Computed values

Formula & Case & Method & Remark & Result \\
\hline
amorphous SiO2 with 4.1 OH/nm² & reaction O-[C6H15Si]* + Ru(EtCp)2 → O-Ru(EtCp)* + [C6H15Si]EtCp (Ru(EtCp)2 = bis(ethylcyclopentadienyl)ruthenium) at a full inhibitor layer of butyl(dimethylamino)dimethylsilane (bound by SiMe2(nBu)(NMe2) + H* → SiC6H15* + C2H7N; 2.1 per nm²), 1.45 nm² cell & rev-vdW-DF2//r²SCAN+rVV10 & not checked against measurements; from a constrained structure, not a true saddle; one patch of a glass that a learned potential made; the slab has a lower form & transition-state energy relative to the separated reactants 3.56 eV; ETS − EIS, with the adsorbed state as initial state (IS) 4.24 eV \\
bare W(110) slab & reaction [C4H10O3P]* + MoCl5 → Cl* + [C4H10O3P]MoCl4* at a full inhibitor layer of butylphosphonic acid (bound by BuPO3H2 → PC4H10O3* + ½ H2; 5.4 per nm²), less one molecule per cell,, 1.48 nm² cell & optB88-vdW//r²SCAN+rVV10 & not checked against measurements; the reference layer relaxed to a lower form; the top may be a constrained point on the way into the layer & transition-state energy relative to the separated reactants -1.99 eV \\